Formula & Case & Theory & Remark & Result \\
\hline
free-standing (112) slab of tetragonal (P42/nmc) Hf₀.₅Zr₀.₅O₂ with 8 cation layers & indices for lattice parameters 3.6, 3.6 and 5.2 Å, cation planes alternately Hf and Zr, 2×1 slab, pristine surfaces & r²SCAN on r²SCAN+rVV10 geometries & not checked against measurements & E_rel of the parent crystal (reference: bulk monoclinic P21/c) 114.1 meV per cation \\
unsupported (101) nanosheet comprising 8 cationic layers of orthorhombic Pca21-ZrO₂ & c-axis polarization, 3 HCl added to each side of the slab, in-plane cell area 37 Å² & one-shot HSE06 on r²SCAN+rVV10 orbitals and geometries & not checked against measurements & E_rel of the parent crystal (reference: bulk monoclinic P21/c) 62.4 meV per cation \\
a free-standing (011) film of 8 cation layers cut from polar orthorhombic (Pca21) HfO2 & polar axis c, 1×2 cell, with 1 × (F⁻ added on the positive face and O replaced by F on the negative face) per 74 Å² cell & r²SCAN+rVV10 & not checked against measurements & E_rel of the parent crystal (reference: bulk monoclinic P21/c) 44.8 meV per cation; ΔE_vac (P+ surface minus P− surface) -0.39 eV \\